Within DFT-r2SCAN, LiRu$_2$Ir$_2$Pd (space group P4/mmm) is found to have a shear modulus of 98 GPa and a Young's modulus of 234 GPa.